formula; space group; system; theory; remark; defect formation energy at mid-gap [eV]
rhombohedral MoS2; -; W_Mo, optimal growth conditions for forming the defect; r2SCAN+rVV10 with HSE06 band edges; further charges may be stable; 0.03
Ge5Si11; Cm, no. 8; Sb_Ge, 2a site, fractional coordinates 0.87, 0, 0.06, growth limit where the defect forms most readily; r2SCAN with HSE06 band edges; -; 0.72
Au3NbTe4; P-43m, no. 215; V_Te, optimal growth conditions for forming the defect; r2SCAN+rVV10 with HSE06 band edges; -; 2.15
dolomite-type B2CaO6Sn; -; N_O, optimal growth conditions for forming the defect; r2SCAN with HSE06 band edges; -; 2.94
As2Zn; P21/c, no. 14; H_i, optimal growth conditions for forming the defect; r2SCAN with HSE06 band edges; -; 1.69
Cd4OS3; Pmn21; S on Cd's site, site 2a at 0 0.82 0.45, in the growth that favours it most; r2SCAN with HSE06 band edges; -; 3.77
M'-type LuO4Ta; -; Ta_Lu, optimal growth conditions for forming the defect; r2SCAN with HSE06 band edges; -; -1.32
Cu2HgSnSeS3; Cm; Hg vacancy, in the growth that favours it most; r2SCAN with HSE06 band edges; -; 1.45
lithiowodginite (LiO8Ta3); -; V_Ta, 8f site at (0.24, 0.09, 0.75), most favorable growth conditions for the defect; r2SCAN with HSE06 band edges; -; 5.70
Cu2MoSe4; P-42m, no. 111; Se_i, optimal growth conditions for forming the defect; r2SCAN+rVV10 with HSE06 band edges; -; 1.52
CuMg2AlSe4; I-42m; Li on Mg's site, in the growth that favours it most; r2SCAN with HSE06 band edges; -; 0.11
Hf3O12Y4; P-1, no. 2; V_O, most favourable growth environment for this defect, position 2i, (x, y, z) = (0.33, 0.42, 0.53); r2SCAN with HSE06 band edges; further charges may be stable; -0.88
antiperovskite GeOSr3; Pnma, no. 62; Li_Sr, 8d site (0.22, 0.03, 0.72), growth conditions most favorable to the defect; r2SCAN+rVV10 with HSE06 band edges; -; 0.48
α-PbO2-type SnO2; Pbcn; Co on Sn's site, in the growth that favours it most; r2SCAN with HSE06 band edges; further charges may be stable; 2.02
NaSe2Sm; R-3m, no. 166; As_Se, optimal growth conditions for forming the defect; r2SCAN+rVV10 with HSE06 band edges; -; 0.96
4H-S2Sn; -; Al_Sn, optimal growth conditions for forming the defect; r2SCAN+rVV10 with HSE06 band edges; -; 0.87